- Pb2HgSnSe4 (R-3m): HSE calculated band gap 0.50 eV
- TeBr3 (Cm): LC-ωPBE calculated smallest direct gap 7.309 eV
- CeOHI (R-3m): HSE06+D3(BJ) calculated band gap 1.67 eV
- Ba2ZnO3 (Immm), on the lattice of Sr2ZnO3: HSE calculated smallest direct gap 1.707 eV
- MoCuNi2 (Pmm2): r²SCAN formation energy 0.13 eV per atom
- SrLiSi (P6_3/mmc): r2SCAN-L formation energy -0.26 eV per atom
- ordered Sn0.5Ge0.5 (F-43m): DFT-LDA density of states within about 0.2 eV of the Fermi level 0.042 states/eV per atom
- Na2AgCl3 (Immm), +2% biaxial strain in the (001) plane, other dimensions held: HSE (remark: without LO-TO splitting) highest zone-center phonon frequency 158 cm⁻¹
- Ba3Sb2O8 (R-3m), +2.4% biaxial strain in the (0001) plane: GGA-PBEsol energy relative to the unstrained cell 5.764 meV/atom, mean in-plane stress, positive in tension 2.154 GPa
- B19 WIr, +1.5% biaxial strain in the (100) plane, other dimensions held: r²SCAN (remark: without LO-TO splitting) highest zone-center phonon frequency 170 cm⁻¹
- AlBN2 (Cm): rev-vdW-DF2 volume 9.1 Å³ per atom
- Ge2TiNbO6 (R3): rVV10 volume 14.5 Å³ per atom
- ordered Sc2S2Te0.5Se0.5 (C2/m): DFT-LDA calculated band gap 1.02 eV
- tetragonal lead(II) titanate, -0.75% uniaxial strain along [110]: HLE16 calculated band gap 1.88 eV
- YPtPdIn (F-43m): GGA-PBEsol formation energy -0.89 eV per atom
- Sn2TeSe5S (Cm): HSE06+D3(BJ) volume 24.7 Å³ per atom